Calculated properties

Calculations on Nb4Pt3Rh(110) surface in P4/mmm (3.9-Å-thick slab) with PBEsol yield a γ_surf of 2.61 J m-2.